First-principles data

When Gd2AsO2 (P-1, No. 2) is calculated with r²SCAN, the shear modulus is 34 GPa and the Young's modulus E is 89 GPa.
We ran r²SCAN on FeRuP8 (C2, No. 5) and found that its shear modulus is 123 GPa and its Young's modulus E is 289 GPa.
We ran r2SCAN+rVV10 on ordered OsTe0.75Se1.25 (P1, No. 1) and found that its shear modulus is 108 GPa and its Young's modulus E is 265 GPa.
When ordered Zr0.5Ti0.5Te2 (P-3m1, No. 164) is calculated with r2SCAN+D4, the shear modulus is 19 GPa and the Young's modulus E is 45 GPa.
When BaMg2Si2O7 (Pnma, No. 62) is calculated with r²SCAN, the shear modulus is 31 GPa and the Young's modulus E is 79 GPa.
When Pt2ZnGa2 (P-3m1, No. 164) is calculated with r²SCAN, the shear modulus is 48 GPa and the Young's modulus E is 130 GPa.
We ran r²SCAN on AlSi4As (Pmn21) and found that its shear modulus is 59 GPa and its Young's modulus E is 144 GPa.
When Nd14Cu2P6S7 (Pmmm, No. 47) is calculated with r²SCAN, the shear modulus is 51 GPa and the Young's modulus E is 129 GPa.
We ran r²SCAN on Rb2TlGaSn4 (Cc, No. 9) and found that its shear modulus is 23 GPa and its Young's modulus E is 55 GPa.
When Ba7Sr2Al6O18 (Pnnm, No. 58) is calculated with r²SCAN, the shear modulus is 50 GPa and the Young's modulus E is 128 GPa.
We ran r²SCAN on ScHfTe3 (P3m1, No. 156) and found that its shear modulus is 14 GPa and its Young's modulus E is 35 GPa.
We ran r²SCAN on W4Cu2Ga7Al2Ge (P-42m, No. 111) and found that its shear modulus is 99 GPa and its Young's modulus E is 250 GPa.